{"compound": "Zr3CN", "space_group": "#161", "system": "biaxially strained by +3.6% in the (0001) plane, cell otherwise fixed", "method": "PET-OMat-S (machine-learned potential)", "energy relative to the unstrained structure [meV per atom]": 45.80, "average in-plane stress (tensile positive) [GPa]": 12.94}